Simulation summary

| crystal | space group | functional | result |
|---|---|---|---|
| Hg<sub>2</sub>Mg | No. 139 | r2SCAN meta-GGA | magnitude of the Hg quadrupole coupling constant 170 MHz; highest Hg NQR frequency 85.1 MHz |
| Ga<sub>4</sub>AuCoSc<sub>2</sub> | No. 38 | r2SCAN meta-GGA | magnitude of the Au quadrupole coupling constant 209 MHz; highest Au NQR frequency 108 MHz |
| Rh<sub>4</sub>VGe<sub>2</sub> | No. 166 | r2SCAN meta-GGA | magnitude of the Ge quadrupole coupling constant 3.58 MHz; highest Ge NQR frequency 0.596 MHz |
| Au<sub>2</sub>SrSb | No. 63 | r2SCAN meta-GGA | magnitude of the Au quadrupole coupling constant 158 MHz; highest Au NQR frequency 91.0 MHz |